{"formula": "Ta", "sg": "Im-3m", "case": "Ta-site Ag at an edge dislocation with b ∥ ⟨100⟩, dislocation with b = ⟨100⟩ lying along ⟨011⟩ in the (011) slip plane, defect–image distance 9.3 Å along the line", "xc": "PBEsol", "nearest-neighbor distance of Ag in the bulk [angstrom]": 2.88, "net charge on the silver atom from Löwdin population analysis, in the bulk [e]": 0.66}
{"formula": "Si", "sg": "Fd-3m", "case": "interstitial Ag at the Lomer edge dislocation, Burgers vector 1/2⟨110⟩, line along ⟨110⟩, glide plane (001), core structure: 5/7 ring, one defect per 15.4 Å of line", "xc": "r2SCAN", "remark": "the crystal between the cell's cores is strongly sheared", "nearest-neighbour distance of Ag in the bulk, charge state +1 [angstrom]": 2.50, "Löwdin atomic charge on Ag in the bulk (q = +1) [e]": 0.88}